When an Os-for-Mg substitution in magnesium oxide (No. 225) (charge +2, spin 1, about D4h symmetry, nucleus: Mg with 6 O at 2.04 to 2.17 Å, 3.04 Å from the atom with the most spin, mean of 8 alike) is calculated with HSE06 hybrid DFT, the e²qQ/h for ²⁵Mg is -2.45 MHz, the quadrupolar asymmetry parameter η_Q is 0.59, the site spin magnetisation (Voronoi-cell integration) is 0.002 electrons and the s-orbital spin population in the atom's PAW sphere is 0.001 electrons.